Calculated properties

Formula; Symmetry; Case; Method; Remark; Result
PbZrO3; Pbam; Fe on Pb's site, on the 4g site with 4 O neighbours at a mean 2.50 Å; r2SCAN with HSE06 band edges; "less sure for a partly filled d or f shell; the carriers may be the host's own; a charge may not be stable; the host's gap is unsure; this method missed its lab check"; "transition level above valence band (+3/+2) 0.32 eV; transition level below conduction band (+3/+2) 3.54 eV"
ordered Mg0.75Cd0.25Te; P-43m, #215; Cr at the Cd position (CrCd), an ordered alloy; HSE; "spin-orbit coupling matters here, and is left out; less sure for a partly filled d or f shell; the host's gap may be too narrow; this method missed its lab check"; "transition level above valence band (+1/0) 0.28 eV; transition level below conduction band (+1/0) 2.47 eV; transition level above valence band (0/-1) 1.88 eV; transition level below conduction band (0/-1) 0.88 eV"
cubic Sc2O3; Ia-3, #206; Ti in an interstitial position (Ti_i); G0W0 from r2SCAN + r2SCAN relaxation energies; "a lower state may be missing; less sure for a partly filled d or f shell; an unsure finite-size correction; the host's gap may be too narrow; not converged with the cell's size; not checked against measurements"; transition level above valence band (+4/+3) 2.70 eV
GaP; -; Pd at the Ga position (PdGa); DD-RSH-CAM; "less sure for a partly filled d or f shell; a charge may not be stable"; "transition level above valence band (-2/-3) 2.22 eV; transition level below conduction band (-2/-3) 0.09 eV"
stibnite Sb2S3; Pnma, #62; Cl at the S position (ClS), on the 4c site with 3 Sb neighbours at a mean 2.75 Å; r2SCAN+rVV10 with HSE06 band edges; this method missed its lab check; "transition level above valence band (+1/-1) 1.43 eV; transition level below conduction band (+1/-1) 0.40 eV"
substitutional defect (OH)_Te in an unsupported 2H-WTe2 monolayer; -; -; r2SCAN+rVV10; "the same atoms are lower as another defect; such values missed their lab check"; "transition level above valence band (+1/0) 0.50 eV; transition level below conduction band (+1/0) 0.67 eV; transition level relative to the vacuum level (+1/0) -4.38 eV; transition level above valence band (0/-1) 1.31 eV; transition level below conduction band (0/-1) -0.14 eV; transition level relative to the vacuum level (0/-1) -3.57 eV"
monoclinic HfO2; P21/c; C on O's site next to La on Hf's site, on the O site with 3 Hf neighbours at a mean 2.08 Å, net spin 2 μB at charge +1 and 1 μB at charge 0, in a metastable form at charge 0; r²SCAN; "it has rearranged away from the named sites; one charge is never the lowest (negative U); this method missed its lab check"; "transition level above valence band (+1/0) 2.31 eV; transition level below conduction band (+1/0) 2.28 eV"
Al7BN8; Cm, #8; Ta in an interstitial position (Ta_i), an ordered alloy; HSE; "a lower state may be missing; spin-orbit coupling matters here, and is left out; less sure for a partly filled d or f shell; the host's gap may be too narrow; this method missed its lab check"; "transition level above valence band (0/-1) 3.02 eV; transition level below conduction band (0/-1) 2.03 eV"